DFT results

La<sub>6</sub>InSn [P4/mmm, No. 123] by r²SCAN => computed bandgap 0.0 eV
ordered CdTe<sub>0.5</sub>S<sub>0.5</sub> [R3m, No. 160] by r²SCAN+rVV10 => NN Cd–S separation 2.53 angstrom, NN Cd–Te separation 2.77 angstrom
Sr3Au6Sn2Si [P-3m1] by r²SCAN => DOS at E<sub>F</sub> with SOC 0.36 per eV per atom
CaPd3O6 [Cmmm] by r²SCAN => bandgap pressure coefficient α<sub>P</sub> 10.6 meV/GPa, computed bandgap volume deformation potential α<sub>V</sub> -1.96 eV, computed hydrostatic deformation potential of the lowest direct gap (dE/d ln V) -2.12 eV, inverse volume compressibility 184 GPa
Fr<sub>2</sub>As<sub>2</sub>P [Fmmm, No. 69] by r²SCAN+rVV10 => volume per atom 40 Å³ per atom
La<sub>2</sub>Rh<sub>5</sub>SnB<sub>2</sub> [P4/mbm, No. 127] by r²SCAN => 400–700 nm absorption cross section per volume of a sphere in water in the small-particle limit 11 μm²/μm³, 700–1350 nm absorption cross section per volume of a sphere in water in the small-particle limit 7.8 μm²/μm³
C<sub>10</sub>H<sub>8</sub>Br<sub>2</sub>CdN<sub>2</sub> [Pban, No. 50] by r²SCAN+rVV10 => energy above the convex hull 190 meV atom⁻¹, cohesive energy 4.91 eV/atom, crystallographic density D<sub>x</sub> 2.51 g/cc
Hf3InCN [P-3m1] by r²SCAN => NN Hf–C separation 2.22 angstrom, NN Hf–N separation 2.26 angstrom, NN Hf–In separation 3.07 angstrom
Ge<sub>2</sub>ClF<sub>4</sub> [P1, No. 1] by r²SCAN => energy above the convex hull 45 meV atom⁻¹, cohesive energy 3.82 eV/atom, crystallographic density D<sub>x</sub> 3.24 g/cc
Ti<sub>2</sub>Cu<sub>2</sub>GeSiAs<sub>2</sub> [P-4m2, No. 115] by r²SCAN => magnitude of the As quadrupole coupling constant 80.0 MHz, highest-frequency As NQR line 40.0 MHz
UPuO4 [R-3m] by r²SCAN+U => volume per atom 13 Å³ per atom
C<sub>4</sub>H<sub>10</sub>K<sub>2</sub>O<sub>12</sub>P<sub>4</sub>Zn<sub>2</sub> [P-1, No. 2] by r²SCAN+rVV10 => n(C 2p) per atom summed over filled states 3.4, occupied C 2p band center relative to the valence band maximum -3.85 eV, n(P 3p) per atom summed over filled states 1.3, occupied P 3p band center relative to the valence band maximum -4.92 eV, n(O 2p) per atom summed over filled states 5.1, occupied O 2p band center relative to the valence band maximum -2.61 eV